First-principles data

a polar o-phase (Pca21) ZrO2 (011) film with 5 layers of metal ions and vacuum on both sides (polar along c, both faces bare) was studied in PBEsol on r2SCAN+rVV10 geometries (remark: not checked against measurements; it may have no barrier to the lower form; only metastable), where its vacuum-level shift on going from the negatively to the positively polarised face equals -1.20 eV.